TaWMo (No. 42), (100) face, 8.0-Å-thick slab by PBE -> average nearest-neighbor distance ⟨dNN⟩ 2.629 Å, extent of the slab's atomic coordinates along the surface normal 6.411 Å, shortest interatomic distance 2.558 Å